DFT results

Task: estimate the r²SCAN+U result for Na5Mn2AlF12 (P2_1/c).
Answer: min. optical phonon freq. 52 cm⁻¹